Calculated properties

## Cs3(P2O2F10)(PF6) (P-1), (11-1) surface
r²SCAN+rVV10 results
surface energy: 0.22 J/m²

## LaNdAl2O6 (R32), temperature: 300
HSE06 hybrid DFT results
lattice thermal conductivity in its best direction at 300 K by the Boltzmann equation in HSE06: 8.32 W/(m K)
mean lattice thermal conductivity with one isotope of each element at 300 K by the Boltzmann equation in HSE06: 6.58 W/(m K)
share of the heat-carrying phonons' scattering that is by four-phonon collisions at 300 K by the Boltzmann equation in HSE06: 12.0 %
free path beyond which half of the heat is carried at 300 K by the Boltzmann equation in HSE06: 3.2 nm
lattice thermal conductivity along a at 300 K by the Boltzmann equation in HSE06: 5.69 W/(m K)
lattice thermal conductivity along b at 300 K by the Boltzmann equation in HSE06: 5.69 W/(m K)